Calculated properties

monolayer antimonene on Au(111) by r2SCAN+rVV10 with HSE06 band edges (remark: this method failed a lab check: a barrier's change between two contacts, against spectra) => Schottky barrier to the conduction band 0.771 eV, Schottky barrier to the valence band 0.698 eV
BaSn0.75Ge0.25O3–Ba0.5Sr0.5Zr0.25Hf0.75O3 heterointerface (substrate: Ba0.5Sr0.5Zr0.25Hf0.75O3(001)) by a dielectric-dependent hybrid + SOC => valence band offset Ev(BaSn0.75Ge0.25O3) − Ev(Ba0.5Sr0.5Zr0.25Hf0.75O3) 0.212 eV, theoretical band gap Eg of BaSn0.75Ge0.25O3 2.222 eV, theoretical band gap Eg of Ba0.5Sr0.5Zr0.25Hf0.75O3 5.857 eV
tetragonal AgGaSe2 (110) covered by chalcopyrite MgGeP2 (110), fit 2 by r2SCAN+rVV10 => reversible work per unit area to separate the interface into two free surfaces 0.88 J/m^2, d_min across the interface 2.28 Å, interfacial dipole shift -0.10 eV
amorphous Si0.7Y0.3O1.13N0.48/GaN gate stack by r2SCAN with hybrid band edges (remark: a learned potential made the glass; this method failed a lab check: barrier for electrons) => electron barrier height 2.838 eV
amorphous SiO1.22N0.52/4H-SiC gate stack by r2SCAN with hybrid band edges (remark: a learned potential made the glass; this method failed a lab check: barrier for electrons) => electron barrier height 2.461 eV
orthorhombic SrRuO3 (010) covered by tetragonal LaOF (001) by r2SCAN+rVV10 (remark: this method missed its lab check) => zero-frequency relative permittivity of the film's bulk crystal in the out-of-plane direction 10.7, electronic contribution to the film material's bulk dielectric constant along the normal 3.15
ScAl3/Si (100) Schottky contact by r2SCAN with HSE06 band edges (remark: this method failed its lab check) => Schottky barrier to the conduction band 0.27 eV, Schottky barrier to the valence band 0.85 eV
amorphous Ti0.6Y0.4O1.8/SiGe gate stack by r2SCAN (remark: a learned potential made the glass; this method failed its lab check) => insulator density 4.267 g/cc, ε∞ of the gate dielectric 4.415
PdGe/ZnO (000-1) Schottky contact by r2SCAN with HSE06 band edges (remark: this method failed its lab check) => Schottky barrier to the conduction band 0.34 eV, Schottky barrier to the valence band 2.16 eV
Nb3Ge/Si (100) Schottky contact by r2SCAN => interfacial energy γ 0.59 J/m^2
Se impurity on a mixed (Ge,Si) site at the interface between C49-TiSi2(010) and Si0.5Ge0.5(001), 0.81×10¹⁴ per cm² by r2SCAN (remark: an idealized interface; this method failed its lab check) => bulk-to-interface segregation energy ΔE_seg (Si0.5Ge0.5 bulk reference) -2.88 eV, ΔE_seg from C49-TiSi2 -2.52 eV, change in n-type Schottky barrier height (doped − undoped) 0.02 eV
α-AlAsO4 (01-12) on rhombohedral Al2O3 (01-12) by r2SCAN+rVV10 with HSE06 band edges => valence band offset Ev(AlAsO4) − Ev(Al2O3) -0.48 eV, conduction band offset Ec(AlAsO4) − Ec(Al2O3) -2.45 eV
Co (0001) in contact with ZnF2 (110) (rutile type) by r2SCAN+rVV10 (remark: this method failed a lab check: a work of adhesion's change between two substrates) => reversible work per unit area to separate the interface into two free surfaces 0.80 J/m^2, adhesion work (no more than twice the surface energy of the metal) 0.80 J/m^2, wetting angle θ 133 deg
Ta2Co/4H-SiC (000-1) Schottky contact by r2SCAN with HSE06 band edges (remark: this method failed its lab check) => Schottky barrier to the conduction band 1.33 eV, Schottky barrier to the valence band 1.81 eV
cubic LaRu2 (111) covered by C15 ZrW2 (111) by r2SCAN+rVV10 => work per unit area to separate the interface into two free surfaces 4.95 J/m^2, minimum atom–atom distance between film and substrate 2.63 Å, work function difference (ZrW2 minus LaRu2) 0.09 eV
monolayer ZrS2 on RhTe2 by r2SCAN+rVV10 => unrelaxed work of adhesion 0.282 J/m^2, out-of-plane spacing between the 2D layer and the electrode 3.28 Å, WF of the contact 5.169 eV, sheet-induced vacuum level shift 0.186 eV
NbSi2/GaN (0001) Schottky contact by r2SCAN with HSE06 band edges (remark: this method failed its lab check) => Schottky barrier to the conduction band 0.10 eV, Schottky barrier to the valence band 3.06 eV
Ir (111) in contact with LaGaO3 (120) (orthorhombic perovskite type) by r2SCAN+rVV10 (remark: this method failed a lab check: a work of adhesion's change between two substrates) => reversible work per unit area to separate the interface into two free surfaces 1.51 J/m^2, adhesion work (no more than twice the surface energy of the metal) 1.51 J/m^2, wetting angle θ 119 deg
crystalline MoZrC2 on amorphous Al2O3 with 4.5 O/nm² between them by r2SCAN with HSE06 band edges (remark: a learned potential made the glass; doubtful) => Schottky barrier to the valence band 4.054 eV
Pt3Ga/Si (110) Schottky contact by r2SCAN with HSE06 band edges (remark: this method failed its lab check) => Schottky barrier to the conduction band 0.47 eV, Schottky barrier to the valence band 0.65 eV
tetragonal InGaAs2 (100) [zincblende (110)] covered by cubic Ge (110) by r2SCAN+rVV10 => reversible work per unit area to separate the interface into two free surfaces 1.89 J/m^2, d_min across the interface 2.46 Å, interfacial dipole shift 0.08 eV
V3Ir on 3C-SiC(001) by r2SCAN => interfacial energy γ 2.19 J/m^2
α-CdP2 (010) on tetragonal HgCdTe2 (100) [zincblende (110)] by r2SCAN+rVV10 with HSE06 band edges => valence band offset Ev(CdP2) − Ev(HgCdTe2) -0.15 eV, conduction band offset Ec(CdP2) − Ec(HgCdTe2) 1.54 eV
tetragonal AlGaAs2 (100) [zincblende (110)] covered by L12 HfIr3 (110) by r2SCAN+rVV10 (remark: this method failed a lab check: work of separation) => work per unit area to separate the interface into two free surfaces 3.76 J/m^2
amorphous HfO2 covered by largely disordered ScTi, with 7 interfacial O atoms per nm² by r2SCAN with HSE06 band edges (remark: a learned potential made the glass; doubtful) => Schottky barrier to the valence band 4.523 eV
2L-GeBi2Se4 by r2SCAN+rVV10 (remark: this method failed a lab check: work of separation) => energy per unit area required to separate the layers 0.303 J/m^2
orthorhombic SrZnO2 (001) covered by tetragonal YPO4 (100) by r2SCAN+rVV10 => work per unit area to separate the interface into two free surfaces 1.94 J/m^2, minimum atom–atom distance between film and substrate 2.33 Å, interface dipole potential step ΔV 2.25 eV
amorphous Hf0.7P0.3O2.15/GaN gate stack by r2SCAN with hybrid band edges (remark: a learned potential made the glass; this method failed a lab check: barrier for electrons) => electron barrier height 2.552 eV
tetragonal TmOI (001) covered by tetragonal BiOF (001) by r2SCAN+rVV10 => work per unit area to separate the interface into two free surfaces 0.30 J/m^2, minimum atom–atom distance between film and substrate 3.68 Å, interface dipole potential step ΔV 0.28 eV
Ge–Si0.71875Ge0.1875Sn0.09375 heterointerface (substrate: Ge(001)) by HSE06 + SOC => theoretical band gap Eg of Ge 0.716 eV
hexagonal CuI (0001)A covered by hexagonal WSe2 (0001) by r2SCAN+rVV10 => work per unit area to separate the interface into two free surfaces 0.26 J/m^2, minimum atom–atom distance between film and substrate 2.49 Å, interface dipole potential step ΔV -0.98 eV
Cu (111) in contact with Re-terminated ReB2 (0001) (rhenium diboride type) by r2SCAN+rVV10 => reversible work per unit area to separate the interface into two free surfaces 4.03 J/m^2, adhesion work (no more than twice the surface energy of the metal) 3.71 J/m^2, wetting angle θ 0 deg, vertical distance across the interface 2.21 Å